At the DD-PBE0 on HSE06 geometries level, O on N's site next to O on N's site in wurtzite AlN (P63mc) (charge +1, spin 1/2, about Cs symmetry, nucleus: Al with 3 N at 1.88 to 1.91 Å and 1 O at 1.98 Å, 2.96 Å from the atom with the most spin, mean of 2 alike) (remark: this charge is never the stable one) shows a quadrupole coupling constant C_Q(²⁷Al) of 10.7 MHz and a Voronoi atomic spin population ρ of 0.108 electrons. At the r2SCAN on HSE06 geometries level, a Mg dopant on an Al site in θ-Al2O3 (C2/m) (charge +1, spin 1, on the Al site with 6 O at a mean 1.93 Å, about Cs symmetry, nucleus: Al with 4 O at 1.73 to 1.83 Å, 1.83 Å from the atom with the most spin, mean of 2 alike) shows a quadrupole coupling constant C_Q(²⁷Al) of 8.81 MHz and a Voronoi atomic spin population ρ of -0.005 electrons.